DFT results

crystal; symmetry; system; method; remark; C 1s initial-state CLS (binding-energy scale, perfect-crystal reference) of one atom at a distance of 1.2 Å from the defect centre [eV]; initial-state chemical shift of the C 1s binding energy with respect to the defect-free host, averaged over 2 atoms located 2.4 Å from the center of the defect [eV]; initial-state ΔEB(C 1s), defective minus perfect crystal, for a single atom 2.6 Å from the defect centre (lower signed value of 2 site types there) [eV]; initial-state C 1s core-level binding energy shift relative to the pristine crystal for an atom 2.6 Å from the defect center (higher value of 2 inequivalent site types at that distance) [eV]; initial-state chemical shift of the Si 2p binding energy with respect to the defect-free host, averaged over 2 atoms located 2.6 Å from the center of the defect [eV]; C 1s initial-state CLS (binding-energy scale, perfect-crystal reference) of one atom at a distance of 3.2 Å from the defect centre [eV]
4H-SiC; P63mc; Mg on Si's site next to P on Si's site, 4H polytype, charge -1, on the Si site with 4 C at 1.88 to 1.89 Å; r2SCAN; such values missed their lab check; -0.75; 0.46; -1.66; -1.56; -0.40; 0.37